Sc3Rh2 (P-3m1) by r2SCAN → ΔEf -0.83 eV/atom
Na2YBiSe4 (P2/m, monoclinic) by PBEsol → ΔEf -1.22 eV/atom
B3N2Sb (P3m1, trigonal) by PBEsol → ΔEf 0.04 eV/atom
MoB2 (I41/amd, tetragonal) by PBEsol → ΔEf -0.35 eV/atom [measured: MoB2 (hexagonal, P6/mmm): formation enthalpy -96.2 kJ/mol (298 K)]
TaVN2 (Pmm2, orthorhombic) by HSE06 → ΔEf -1.25 eV/atom
ZnV4GaC2 (P-6m2, hexagonal) by r²SCAN+SOC → ΔEf -0.54 eV/atom
Cs2Rb2Au2AsP (Pm, monoclinic) by AM05 (remark: doubtful: it includes the strain energy of another functional's geometry) → ΔEf -0.42 eV/atom
TiInSeS (R3m) by r2SCAN → ΔEf -1.07 eV/atom
PbSi2CGe2 (Imm2, orthorhombic) by r2SCAN → ΔEf 0.44 eV/atom
LaPdGa (Imm2) by PBEsol → ΔEf -0.84 eV/atom
VPd3Se4 (P-43m, cubic) by vdW-DF-cx → ΔEf -0.33 eV/atom
MgWSe4 (P2/c, monoclinic) by r2SCAN → ΔEf -0.54 eV/atom
Zr4AuAg (P4/mmm, tetragonal) by rMS-RPBEl → ΔEf -0.32 eV/atom
BaZrRhAl (F-43m, cubic) by PBEsol → ΔEf 0.05 eV/atom
CuSiAsTe (R3m, rhombohedral) by LDA → ΔEf 0.02 eV/atom
GaAl5N5Sb (R3, rhombohedral) by PET-OMAD-S (machine-learned potential) → ΔEf -0.75 eV/atom
AgAuSn (R-3m) by r²SCAN-L → ΔEf 0.00 eV/atom
Y2SnSe4 (C2/m, monoclinic) by BLYP → ΔEf -1.52 eV/atom
AgCuGa2Te3S (Cm, monoclinic) by PET-MAD-S 1.6+D3(BJ) (machine-learned potential) → ΔEf -0.38 eV/atom
BiZnAsO (R-3m, rhombohedral) by LDA (remark: doubtful: it includes the strain energy of another functional's geometry) → ΔEf -0.52 eV/atom
ScHf5 (P-62m) by LAK → ΔEf -0.01 eV/atom
Ti5Pd (P4/mmm) by PET-OMAD-S (machine-learned potential) (remark: doubtful: it relaxed to a cell whose proportions differ from the given one's by over 8%) → ΔEf -0.20 eV/atom
MgWPt2 (P4/mmm) by SCAN+rVV10 → ΔEf -0.66 eV/atom
Mg2SiS4 (Fd-3m) by r²SCAN+D3(BJ) → ΔEf -1.29 eV/atom
K2Li2SeTe (P4mm, tetragonal) by LDA → ΔEf -1.19 eV/atom
MgZrCuAg (F-43m) by mBEEF → ΔEf -0.22 eV/atom
GaAl2BP4 (Amm2, orthorhombic) by PBEsol → ΔEf -0.32 eV/atom
Sc2Co5IrB4 (Cmmm, orthorhombic) by RPA@r²SCAN → ΔEf -0.47 eV/atom
MgLaSn2 (P4/mmm) by r2SCAN → ΔEf -0.57 eV/atom
Sr2SiS4 (Ama2, orthorhombic) by PBEsol → ΔEf -1.62 eV/atom
SrZn4 (I4/mmm, tetragonal) by SevenNet-l3i5 (machine-learned potential) → ΔEf -0.18 eV/atom
ZnP2 (I4122, tetragonal) by SCAN (remark: doubtful: it includes the strain energy of another functional's geometry) → ΔEf -0.20 eV/atom [measured: ZnP2 (tetragonal, P41212): formation enthalpy -101.7 kJ/mol, or -0.3513 eV/atom (298 K)]